Computed values

The 119Sn Mössbauer spectrum of ScPd₂Sn₂ (Pmmn, no. 59) was studied in r²SCAN, where its mean isomer shift against CaSnO3 or SnO2 equals 1.86 mm/s.

Within r²SCAN, the 119Sn Mössbauer spectrum of La₂Pd₃AlSn₄ (P-4m2, no. 115) is found to have a mean isomer shift against CaSnO3 or SnO2 of 1.74 mm/s.

The 119Sn Mössbauer spectrum of Ni₂InSn (Pmm2, no. 25) was studied in r²SCAN, where its mean isomer shift against CaSnO3 or SnO2 equals 1.91 mm/s.

Within r²SCAN, the 119Sn Mössbauer spectrum of Sr₂Pd₂Sn₃ (C2/m, no. 12) is found to have a mean isomer shift against CaSnO3 or SnO2 of 1.99 mm/s.

Within r²SCAN, the 119Sn Mössbauer spectrum of La2InSn8 (P4/mmm) is found to have a mean isomer shift against CaSnO3 or SnO2 of 2.55 mm/s.

Within r²SCAN, the 119Sn Mössbauer spectrum of SrCo₂Sn₈ (Cccm, no. 66) is found to have a mean isomer shift against CaSnO3 or SnO2 of 2.27 mm/s.

Within r²SCAN, the 119Sn Mössbauer spectrum of Sr₃Pt₂Sn₄ (C2/m, no. 12) is found to have a mean isomer shift against CaSnO3 or SnO2 of 2.06 mm/s.

The 119Sn Mössbauer spectrum of Ca2Ni4InSn3 (P-4m2) was studied in r²SCAN, where its mean isomer shift against CaSnO3 or SnO2 equals 1.74 mm/s.

Within r²SCAN+rVV10, the 119Sn Mössbauer spectrum of Sn₄SiTe₆ (Cc, no. 9) is found to have a mean isomer shift against CaSnO3 or SnO2 of 3.41 mm/s.

The 119Sn Mössbauer spectrum of Ba₆Cu₂Sn₇ (C2/m, no. 12) was studied in r²SCAN, where its mean isomer shift against CaSnO3 or SnO2 equals 2.11 mm/s.

The 119Sn Mössbauer spectrum of Sr₂MgPt₄Sn₃ (P-4m2, no. 115) was studied in r²SCAN, where its mean isomer shift against CaSnO3 or SnO2 equals 1.64 mm/s.

The 119Sn Mössbauer spectrum of stannous sulfide (P4/m, no. 83) was studied in r²SCAN+rVV10, where its mean isomer shift against CaSnO3 or SnO2 equals 3.18 mm/s.